{"formula": "CuLa4Mg(101) surface", "sg": "P4/mmm, tetragonal", "case": "10.6 Å film", "xc": "HSE06 hybrid DFT", "remark": "doubtful: it includes the strain energy of another functional's geometry", "surface formation energy [J m⁻²]": 0.85}
{"formula": "VMo", "sg": "Fd-3m", "case": "(110) surface, 4.3 Å film", "xc": "r²SCAN+D3(BJ)-ATM", "surface formation energy [J m⁻²]": 3.23}